Calculated properties

Formula & System & Theory & Remark & Result \\
\hline
bare tungsten(110) & reaction MoO2(acac)2 → C10H13MoO6* + H* (by C-H scission; MoO2(acac)2 = bis(acetylacetonato)dioxomolybdenum) at a full inhibitor layer of (dimethylamino)trimethylsilane (bound by SiMe3(NMe2) → SiC5H14N* + ½ H2; 2.0 per nm²), less one molecule per cell,, 1.48 nm² periodic slab, gas held at 10 Pa & transition-state theory on r2SCAN+rVV10 & not checked against measurements; with estimated vibrations & log10 of the net rate per site in s⁻¹, ignoring competing reactions (150 °C) 4.2; log10 of the net rate per site in s⁻¹, ignoring competing reactions (250 °C) 4.1; log10 of the net rate per site in s⁻¹, ignoring competing reactions (350 °C) 4.1 \\
amorphous HfO$_2$ with 6.7 OH per 100 Å² of surface & reaction HfCl4 → HfCl3* + Cl* at a full inhibitor layer of benzotriazole (bound by benzotriazole + OH* → C6H4N3* + H2O; 4.2 per nm²), less one molecule per cell,, 1.19 nm² periodic slab, gas held at 10 Pa & transition-state theory on ωB97M-V//r2SCAN+rVV10 & not checked against measurements; from a constrained structure, not a true saddle; one patch of a glass that a learned potential made; other bonds change too; the product can fall back, so it assumes a further step that takes 1 s; the top may be a constrained point on the way into the layer; with estimated vibrations & log10 of the net rate per site in s⁻¹, ignoring competing reactions (150 °C) 3.0; log10 of the net rate per site in s⁻¹, ignoring competing reactions (250 °C) 1.1; log10 of the net rate per site in s⁻¹, ignoring competing reactions (350 °C) -1.2 \\
α-cristobalite SiO$_2$(101) slab terminated by single silanols at a coverage of 4.9 nm⁻² & reaction O-H* + Hf(MeCp)2Me(OMe) → O-Hf(MeCp)2(OMe)* + CH4 (Hf(MeCp)2Me(OMe) = methoxo(methyl)bis(methylcyclopentadienyl)hafnium), 1.63 nm² periodic slab, gas held at 10 Pa & transition-state theory on HSE06-D3(BJ)//r2SCAN+rVV10 & r2SCAN+rVV10 missed its lab check on sticking probabilities; an upper limit; with estimated vibrations & log10 of the net rate per site in s⁻¹, ignoring competing reactions (150 °C) -1.9; log10 of the net rate per site in s⁻¹, ignoring competing reactions (250 °C) -2.5; log10 of the net rate per site in s⁻¹, ignoring competing reactions (350 °C) -2.8; log10 of the net rate per site in s⁻¹, ignoring competing reactions (450 °C) -3.1 \\
bare TiN(100) slab & reaction Ru(EtCp)2 → C14H17Ru* + H* (by C-H scission, on the surface's metal atoms; Ru(EtCp)2 = bis(ethylcyclopentadienyl)ruthenium) at a full inhibitor layer of octylphosphonic acid (bound by OctPO3H2 → PC8H18O3* + ½ H2; 5.0 per nm²), less one molecule per cell,, 1.78 nm² periodic slab, gas held at 10 Pa & transition-state theory on r2SCAN+rVV10 & not checked against measurements; a lower path may exist; from a constrained structure, not a true saddle; its electronic state is in doubt; the final products' energy is unknown; with estimated vibrations & log10 of the net rate per site in s⁻¹, ignoring competing reactions (150 °C) -36.2; log10 of the net rate per site in s⁻¹, ignoring competing reactions (250 °C) -29.5; log10 of the net rate per site in s⁻¹, ignoring competing reactions (350 °C) -24.9 \\
bare Ru(0001) & reaction AlH3(NMe3) → AlH2(NMe3)* + H* (AlH3(NMe3) = trihydrido(trimethylamine)aluminium) at a full inhibitor layer of (dimethylamino)trimethylsilane (bound by SiMe3(NMe2) → SiC5H14N* + ½ H2; 1.9 per nm²), less one molecule per cell,, 1.57 nm² cell, gas at 10 Pa & transition-state theory on rev-vdW-DF2//r2SCAN+rVV10 & not checked against measurements; an unconfirmed saddle; assumes that the H is carried off; with estimated vibrations & log10 of the net rate per site in s⁻¹, ignoring competing reactions (150 °C) 4.4; log10 of the net rate per site in s⁻¹, ignoring competing reactions (250 °C) 4.4; log10 of the net rate per site in s⁻¹, ignoring competing reactions (350 °C) 4.3 \\
bare copper(111) & reaction SiMe2Cl2 → SiC2H6Cl* + Cl* (SiMe2Cl2 = dichlorodimethylsilane), 0.88 nm² periodic slab, gas held at 10 Pa & transition-state theory on optB88-vdW//r2SCAN+rVV10 & r2SCAN+rVV10 missed its lab check on sticking probabilities; the product can fall back, so it assumes a further step that takes 1 s & log10 of the net rate per site in s⁻¹, ignoring competing reactions (150 °C) -5.4; log10 of the net rate per site in s⁻¹, ignoring competing reactions (250 °C) -5.6; log10 of the net rate per site in s⁻¹, ignoring competing reactions (350 °C) -6.7; log10 of the net rate per site in s⁻¹, ignoring competing reactions (450 °C) -7.4 \\